According to r²SCAN, ordered Pd3AuMg1.5Cd0.5 in I4mm has a lowest optical phonon at the zone centre (negative if imaginary) of 26.31 cm⁻¹.
According to r²SCAN, C2Hf3MoSi2 in P3m1 has a density of 10.05 g/cm³, a mean distance to the nearest neighbour of 2.349 Å, a lattice constant a of 3.245 Å, a lattice constant c of 12.89 Å and a mean distance from the Mo site to its 3 nearest neighbours of 2.181 Å.
At the PET-MAD-S 1.6 (machine-learned potential) level, BeHgTe3Zn in P3m1 shows a bulk modulus of 46 GPa.
According to HSE06, BeCl5CsMg in P1 has a calculated smallest direct gap of 6.649 eV.
At the r²SCAN level, HfIrMoZr in P4mm shows a formation energy of -0.54 eV per atom.
At the PBEsol level, MnS2Sc2Se2 in P1 shows an elastic Debye temperature of 169.9 K.
According to HSE06, Mg3S4Sr in P4/mmm has a calculated smallest direct gap of 3.254 eV.
At the r²SCAN level, CuRhS2 in P-3m1 shows a volume of 15.1 Å³ per atom.
According to PET-MAD-S 1.6+D3(BJ) (machine-learned potential), KLiSe in P-6m2 has a lowest optical phonon at the zone centre (negative if imaginary) of 115.3 cm⁻¹, a mean lattice thermal conductivity at 300 K of 3.871 W/(m K), a lattice thermal conductivity across the c axis at 300 K of 4.704 W/(m K), a lattice thermal conductivity along the c axis at 300 K of 2.205 W/(m K) and a mean lattice thermal conductivity at 300 K with a single isotope of each element of 4.100 W/(m K).
According to r2SCAN+rVV10, O4TaTi in I4_1md has a volume of 11.3 Å³ per atom.
At the HLE17 level, rock-salt zinc oxide (-1% strain applied along the [111] axis) shows a calculated smallest direct gap of 2.936 eV. As measured, unstrained ZnO (P63mc) has a band gap of 3.3 eV (298 K).
According to DSH, ordered Sn0.6Ge0.4S2 in P-3m1 (-2.4% biaxial strain parallel to (0001)) has a calculated smallest direct gap of 2.152 eV.
At the PBEsol level, Cu2O4Si in I-42d (+1.6% biaxial strain parallel to (001)) shows a magnetic moment of 0.12 μB per atom.
At the MACE-MPA-0 (machine-learned potential) level, Sr2Y2NaAgSe6 in Amm2 shows a volume of 26.7 Å³ per atom.
At the PET-OMAD-S (machine-learned potential) level, ordered Mg0.2Zn0.8Se0.8Te0.2 in Cm shows a volume of 24.2 Å³ per atom.
According to PBEsol, TaGe2 (tantalum digermanide) in P6_222 has a calculated band gap of 0.00 eV. As measured, TaGe2 (P6222) has a band gap of 0 eV (C40, a metal, no gap).